{"formula": "Fe3Al2Si(10-10) surface", "sg": "P6_3/mmc, hexagonal", "case": "film 8.3 angstroms in thickness", "xc": "DFT (r2SCAN)", "magnetic moment [μB/atom]": 1.06}
{"formula": "NpO", "sg": "Fm-3m, cubic", "xc": "LDA+U", "magnetic moment [μB/atom]": 1.82}
{"formula": "Ni2P2O7", "sg": "C2/m", "case": "(110) surface, 14.9 Å film", "xc": "DFT-PBEsol", "remark": "not the ground state", "magnetic moment [μB/atom]": 0.36}
{"formula": "RbSmSe2", "sg": "R-3m, rhombohedral", "xc": "BEEF-vdW", "magnetic moment [μB/atom]": 1.25}
{"formula": "HNiOCl(010) surface", "sg": "R3m, rhombohedral", "case": "film 9.7 angstroms in thickness", "xc": "PBEsol+U", "magnetic moment [μB/atom]": 0.50}
{"formula": "MnCoGe", "sg": "P-62m", "case": "(10-10) surface, 5.3 Å film", "xc": "DFT (r2SCAN)", "magnetic moment [μB/atom]": 1.72}
{"formula": "scheelite-type UGeO4", "xc": "MS-B86bl", "magnetic moment [μB/atom]": 0.33}
{"formula": "NpAl4", "sg": "Imma, orthorhombic", "xc": "DFT (r2SCAN)", "remark": "not the ground state", "magnetic moment [μB/atom]": 0.81}